tetragonal Sc5In2Sb (#140) / r²SCAN / shear modulus: 36.5 GPa / modulus of elasticity in tension: 93.2 GPa / Poisson coefficient: 0.28 / theoretical density: 5.11 g/cm3 / bulk modulus (K): 67.9 GPa / universal elastic anisotropy (AU): 2.9
tetragonal CaTiPt2Zn (#119) / r²SCAN / shear modulus: 26.1 GPa / modulus of elasticity in tension: 72.8 GPa / Poisson coefficient: 0.39 / theoretical density: 9.47 g/cm3 / bulk modulus (K): 110 GPa / universal elastic anisotropy (AU): 0.66
YRh2CuB (P4/mmm) / r²SCAN / shear modulus: 41.4 GPa / modulus of elasticity in tension: 115 GPa / Poisson coefficient: 0.39 / theoretical density: 8.52 g/cm3 / bulk modulus (K): 172 GPa / universal elastic anisotropy (AU): 11
Pd3PtAl3Ge (R3) / r²SCAN / shear modulus: 69.5 GPa / modulus of elasticity in tension: 184 GPa / Poisson coefficient: 0.32 / theoretical density: 9.50 g/cm3 / bulk modulus (K): 172 GPa / universal elastic anisotropy (AU): 0.05
Ba5Ga5Sn (P-6m2) / r²SCAN / shear modulus: 19.5 GPa / modulus of elasticity in tension: 48.3 GPa / Poisson coefficient: 0.24 / theoretical density: 5.55 g/cm3 / bulk modulus (K): 30.1 GPa / universal elastic anisotropy (AU): 0.21
CsGdSiS4 (P212121) / r²SCAN+rVV10 / shear modulus: 14.8 GPa / modulus of elasticity in tension: 37.5 GPa / Poisson coefficient: 0.27 / theoretical density: 3.97 g/cm3 / bulk modulus (K): 27.1 GPa / universal elastic anisotropy (AU): 0.96; vs expt.: CsGdSiS4 (orthorhombic): density = 3.922 g/cm³ (X-ray density)
GeF3 (Fm-3m) / r²SCAN / shear modulus: 19.3 GPa / modulus of elasticity in tension: 52.9 GPa / Poisson coefficient: 0.37 / theoretical density: 3.30 g/cm3 / bulk modulus (K): 69.5 GPa / universal elastic anisotropy (AU): 6.8
monoclinic CuBr2 (#12) / r²SCAN+rVV10 / shear modulus: 11.1 GPa / modulus of elasticity in tension: 28.3 GPa / Poisson coefficient: 0.27 / theoretical density: 4.93 g/cm3 / bulk modulus (K): 16.5 GPa / universal elastic anisotropy (AU): 3.2; vs expt.: density = 4.71 g/cm³ (293 K)
tetragonal BaMgInSn2 (#119) / r²SCAN / shear modulus: 13.7 GPa / modulus of elasticity in tension: 36.8 GPa / Poisson coefficient: 0.35 / theoretical density: 5.62 g/cm3 / bulk modulus (K): 39.7 GPa / universal elastic anisotropy (AU): 0.78
tetragonal BaCaSn (#129) / r²SCAN / shear modulus: 17.1 GPa / modulus of elasticity in tension: 42.8 GPa / Poisson coefficient: 0.25 / theoretical density: 4.20 g/cm3 / bulk modulus (K): 28.4 GPa / universal elastic anisotropy (AU): 0.35
RbFe2Se3 (Cmcm) / r²SCAN+rVV10 / shear modulus: 12.9 GPa / modulus of elasticity in tension: 32.6 GPa / Poisson coefficient: 0.26 / theoretical density: 4.64 g/cm3 / bulk modulus (K): 21.5 GPa / universal elastic anisotropy (AU): 1.1
Na7Al(CO3)2(HCO3)2F4 (P-1) / r²SCAN / shear modulus: 27.6 GPa / modulus of elasticity in tension: 70.8 GPa / Poisson coefficient: 0.28 / theoretical density: 2.60 g/cm3 / bulk modulus (K): 50.1 GPa / universal elastic anisotropy (AU): 2.2; vs expt.: density = 2.56 g/cm³ (barentsite, measured specific gravity)
orthorhombic WRh2Pd (#59) / r²SCAN / shear modulus: 110 GPa / modulus of elasticity in tension: 292 GPa / Poisson coefficient: 0.33 / theoretical density: 14.4 g/cm3 / bulk modulus (K): 288 GPa / universal elastic anisotropy (AU): 0.16
hexagonal YRh3 (#194) / r²SCAN / shear modulus: 69.4 GPa / modulus of elasticity in tension: 185 GPa / Poisson coefficient: 0.33 / theoretical density: 9.65 g/cm3 / bulk modulus (K): 181 GPa / universal elastic anisotropy (AU): 0.22
orthorhombic Sr3As2 (#62) / r²SCAN+rVV10 / shear modulus: 24.2 GPa / modulus of elasticity in tension: 60.3 GPa / Poisson coefficient: 0.24 / theoretical density: 4.32 g/cm3 / bulk modulus (K): 38.9 GPa / universal elastic anisotropy (AU): 0.09
orthorhombic La3Mn2N5 (#71) / r²SCAN / shear modulus: 87.6 GPa / modulus of elasticity in tension: 219 GPa / Poisson coefficient: 0.25 / theoretical density: 6.78 g/cm3 / bulk modulus (K): 147 GPa / universal elastic anisotropy (AU): 0.21
hexagonal Nb4Cu3 (#191) / r²SCAN / shear modulus: 71.4 GPa / modulus of elasticity in tension: 189 GPa / Poisson coefficient: 0.33 / theoretical density: 8.78 g/cm3 / bulk modulus (K): 180 GPa / universal elastic anisotropy (AU): 0.50
rhombohedral La4Y3ScS8 (#166) / r²SCAN / shear modulus: 46.2 GPa / modulus of elasticity in tension: 118 GPa / Poisson coefficient: 0.28 / theoretical density: 5.12 g/cm3 / bulk modulus (K): 90.6 GPa / universal elastic anisotropy (AU): 2.2
Ni2ZnGe2 (P-3m1) / r²SCAN / shear modulus: 57.4 GPa / modulus of elasticity in tension: 151 GPa / Poisson coefficient: 0.32 / theoretical density: 7.95 g/cm3 / bulk modulus (K): 135 GPa / universal elastic anisotropy (AU): 0.38
orthorhombic FeOTe (#51) / r²SCAN+rVV10 / shear modulus: 51.3 GPa / modulus of elasticity in tension: 132 GPa / Poisson coefficient: 0.28 / theoretical density: 6.60 g/cm3 / bulk modulus (K): 84.8 GPa / universal elastic anisotropy (AU): 2.8
trigonal AgBiNiF6 (#163) / r²SCAN+U / shear modulus: 11.9 GPa / modulus of elasticity in tension: 32.8 GPa / Poisson coefficient: 0.38 / theoretical density: 5.97 g/cm3 / bulk modulus (K): 33.9 GPa / universal elastic anisotropy (AU): 1.7
LaPt2 (Cmcm) / r²SCAN / shear modulus: 35.9 GPa / modulus of elasticity in tension: 98.7 GPa / Poisson coefficient: 0.37 / theoretical density: 13.8 g/cm3 / bulk modulus (K): 131 GPa / universal elastic anisotropy (AU): 1.3
hexagonal TiSe (#187) / r²SCAN / shear modulus: 85.8 GPa / modulus of elasticity in tension: 209 GPa / Poisson coefficient: 0.22 / theoretical density: 6.16 g/cm3 / bulk modulus (K): 121 GPa / universal elastic anisotropy (AU): 0.57
cubic RbTe2O6 (#227) / r²SCAN / shear modulus: 59.6 GPa / modulus of elasticity in tension: 153 GPa / Poisson coefficient: 0.28 / theoretical density: 5.15 g/cm3 / bulk modulus (K): 116 GPa / universal elastic anisotropy (AU): 0.04